Computed values

F on O's site in amorphous In-Ga oxide (In:Ga = 2:1), at an O site originally bonded to Ga at 1.87 Å, Ga at 1.89 Å, In at 2.41 Å, In at 2.47 Å, Fermi level at the conduction band minimum, against ½F2 and ½O2 by HSE06 (relaxed in HSE06) (remark: a learned potential made the glass; not checked against measurements; one site in one model; includes a lasting rearrangement of the glass) -> E_f (q = +1) -0.44 eV
zinc blende GaAs, gold at an interstitial site (Au_{i}), charge state +1 by GGA-PBEsol (remark: rough, as an atom is too loosely held to be harmonic) -> force constant k of the Au–As stretch (3 nearest As atoms) 5.1 eV/Å², force constant k of the Au–Ga stretch (3 nearest Ga atoms) 4.5 eV/Å²
polar o-ZrO2 with 12.5% of the cations replaced by Tb and 3.12% of the O sites left vacant as compensation, relaxed lattice parameters and positions (zero stress), one Zr28Tb4O62 SQS, no configurational averaging by r²SCAN+rVV10 (remark: a more distorted form of the stress-free polar phase is lower) -> mean atomic charge of Tb from Bader analysis 2.21 e, mean atomic charge of Zr from Bader analysis 2.68 e, mean atomic charge of O from Bader analysis -1.35 e
cubic BN (F-43m) doped with Si on 1.56% of the B sites (1.3×10²¹ cm⁻³), neutral dopants in a periodic supercell, undoped r2SCAN lattice parameters, without SOC by TASK on r²SCAN geometries (remark: the same calculation in HSE06 missed its lab check) -> computed change in E_g with doping (host-like valence edge to host-like conduction edge) -0.143 eV
a bilayer of GaSe-type Ga2SSe (S-Ga-Ga-Se from the bottom) in AbbA AbbA stacking, sites lettered from the bottom, anions in capitals by r²SCAN+rVV10 (remark: not checked against measurements) -> E − E(AbbA BccB) 65.31 meV per unit cell, vertical separation between the closest atomic planes of neighboring layers 3.894 Å, electrostatic potential jump from the vacuum below to the vacuum above 449.8 mV
substrate-free film of 10 cation planes cut parallel to (110) from a halite-type ZnO crystal (Fm-3m), 2 by 2 cell, each surface having taken up 3 HF for every 51 Å² by r²SCAN+rVV10 (remark: not checked against measurements) -> ECN of cation layer 1 from each surface, averaged over the two sides 4.2, ECN of cation layer 2 from each surface, averaged over the two sides 5.9, ECN of cation layer 3 from each surface, averaged over the two sides 5.9, ECN of cation layer 4 from each surface, averaged over the two sides 6.0, ECN of cation layer 5 from each surface, averaged over the two sides 6.0
wurtzite AlN in P63mc, complex of zirconium incorporated on the aluminum sublattice and zinc incorporated on the aluminum sublattice (Zr_{Al}–Zn_{Al}), charge -1, spin 1/2, about Cs symmetry, nucleus: N with 3 Al at 1.84 to 1.87 Å and 1 Zr at 2.13 Å, 2.13 Å from the atom with the most spin, mean of 2 alike by r²SCAN on HSE06 geometries -> C_Q(¹⁴N) -0.70 MHz, atomic spin population (Voronoi partitioning) 0.048 electrons
CO-precovered Ru(10-15) (8.9 CO per nm²) with adsorbed COOH, slab cell with a surface area of 1.35 nm² by r²SCAN+rVV10//rev-vdW-DF2 (remark: the same calculation in rev-vdW-DF2 missed its lab check on clean surfaces; the layer rearranges into a higher form than its reference, and a lower one may exist; the search may have missed a lower arrangement of the layer) -> formation energy w.r.t. H2O(g) + CH4(g) + H2(g) 1.36 eV, shift in adsorption energy vs. the clean surface (positive if weaker) 0.49 eV
monoclinic HfO2(001) on amorphous SiO2, O atom (bonded to 4 Hf at 1.95 to 2.36 Å; 3.0 Å from the defect's centre; 2.7 Å into the monoclinic HfO2 from the interface) at an O vacancy (charge +2; 3.5 Å into the monoclinic HfO2 from the interface) in a stack by r²SCAN ΔSCF on HSE06 geometries (remark: atoms' shifts narrowly missed their lab check; one small model of the interface; atoms move off their sites; the defect has rebonded away from its first site) -> O 1s CLS vs. the same atom with the defect absent 1.28 eV
clean hexagonal La2O3(0001), ordered monolayer of the thiol C8H18S (R-SH → RS* + H*, R = octyl, H* on a surface anion), 4.99 × 10¹⁴ molecules/cm², 2 per cell by optB88-vdW on rev-vdW-DF2 geometries (remark: not checked against measurements; includes a rearrangement of the surface) -> reaction energy per molecule relative to the uncoated surface and gas-phase molecules (negative = favorable) -1.66 eV
amorphous HfO2 with 6.7 OH groups/nm², C atom (in C7H11HfN; bonded to H, 2 C and Hf; one of 5 alike) of the adsorbed product of the step O-H* + O-Hf(C5H5)(NMe2)2* → (O)2Hf(C5H5)(NMe2)* + HNMe2 (earlier: HfCp(NMe2)3 binds at O-H and loses NMe2 as HNMe2), coverage 0.84 × 10¹⁴ cm⁻² by PBEsol ΔSCF on r²SCAN+rVV10 geometries (remark: not checked against measurements; one small patch, and a learned potential made the glass; the product may have lower forms) -> ΔE_B(C 1s) vs. C bonded to H, 2 C and Hf in HfCp(NMe2)3(g) -0.79 eV
bilayer of ZrSSe (S-Zr-Se from the bottom) on GaSe midway between AbbA BaC and AbbA CbA stacking, sites labeled bottom to top, uppercase for anions and lowercase for cations, strained to the same lattice parameter by LDA (remark: not checked against measurements) -> ΔE vs. AbbA BaC stacking 2.69 meV per unit cell, vertical separation between the closest atomic planes of neighboring layers 3.063 Å, electrostatic potential jump from the vacuum below to the vacuum above -178.5 mV